First-principles data

HfOS [P213]; DFT (PBE); computed smallest direct gap 3.560 eV
PtSe2, 2D slab, biaxial strain ε_∥ = -2%; DFT (PBEsol); computed smallest direct gap 1.468 eV
Zn3InScO6 [R3m, #160], under uniaxial strain of +3% in the [11-20] direction; r2SCAN meta-GGA; computed smallest direct gap 1.426 eV
ordered Mg0.75Zn0.25O [Pm-3m, #221]; HSE06@PBE; computed smallest direct gap 5.164 eV
ordered In0.5Ga0.5S, 2D slab, biaxial strain ε_∥ = -3%; DFT-LDA; computed smallest direct gap 2.186 eV
Mg3N2O8 [P21/c], +2% uniaxial strain along [001], other dimensions held; DFT (PBE); computed smallest direct gap 4.977 eV
TiGeO4 [Cmmm], -2% biaxial strain in the (100) plane; GW (G0W0@PBEsol); computed smallest direct gap 3.003 eV
ilmenite-type MnSnO3; r2SCAN meta-GGA (remark: doubtful); computed smallest direct gap 1.020 eV